DFT results

Formula, Symmetry, Case, Method, Remark, Work function [eV]
(1 0 0) tetragonal MoTa₃ surface, "I4/mmm, No. 139", 11.5 Å thick layer, r2SCAN+SOC, -, 4.77
(1 1 0) CsCl-type RhZn surface, -, 6.3 Å thick layer, r²SCAN, -, 4.88
PtTa2S4Se2, -, sheet, r²SCAN, doubtful, 5.33
InZr₃, -, "(0001)-oriented film, thickness ~10 Å, Sn replacing the outermost In atoms", r²SCAN, -, 4.12
(1 1 0) tetragonal HfIr₂Y surface, "P4/mmm, No. 123", 4.5 Å thick layer, GGA-PBEsol, -, 3.73
W2MoN3, P-6m2, "(11-20) surface, 7.1 Å film", GGA-PBEsol, -, 4.57
Ba2MgAu, -, "(110) film, about 8 Å thick (on the ordered crystal's own axes), with Ni for the outermost Au", GGA-PBEsol, -, 2.44
BaMgAuGa2, Imm2, "(100) surface, 8.9 Å film", r²SCAN, -, 3.45
(1 0 1) tetragonal InRu₂Y₃ surface, "P4/mmm, No. 123", 9.8 Å thick layer, r²SCAN, -, 3.59
Sc2W2C3, C2/m, "(001) surface, 5.2 Å film", r²SCAN, -, 4.68
Au2Ga2Sb, P63/mmc, "(0001) surface, 19.2 Å film", r2SCAN+SOC, -, 4.23
(0 1 0) monoclinic AgAuS₂ surface, "C2/m, No. 12", 5.4 Å thick layer, r2SCAN+SOC, -, 5.43